{"formula": "Br7 Mn1 Rb4", "sg": "C2/m", "xc": "r2SCAN+U+rVV10 shifted to the HSE06 gap", "static refractive index n(0)": 1.93, "ε_inf": 3.71, "589 nm refractive index": 1.55, "birefringence in the long-wavelength limit": 0.319, "birefringence at a wavelength of 589 nm": 1.038, "threshold energy for direct absorption of 1 per micrometer [eV]": 1.35}
{"formula": "Bi2TiO5", "sg": "C2/c", "xc": "r2SCAN shifted to the HSE06 gap", "static refractive index n(0)": 2.21, "ε_inf": 4.87, "589 nm refractive index": 2.29, "birefringence in the long-wavelength limit": 0.022, "birefringence at a wavelength of 589 nm": 0.027, "constringence": 21}
{"formula": "O13 P3 Sr5", "sg": "P63/m", "xc": "r2SCAN shifted to the HSE06 gap", "static refractive index n(0)": 1.63, "ε_inf": 2.66, "589 nm refractive index": 1.65, "birefringence in the long-wavelength limit": 0.015, "birefringence at a wavelength of 589 nm": 0.021, "constringence": 42}
{"formula": "Ba1 Br6 Ce1 Li1", "sg": "P-31c", "xc": "r2SCAN+U shifted to the HSE06 gap", "static refractive index n(0)": 1.67, "ε_inf": 2.79, "589 nm refractive index": 1.69, "birefringence in the long-wavelength limit": 0.011, "birefringence at a wavelength of 589 nm": 0.012, "constringence": 49}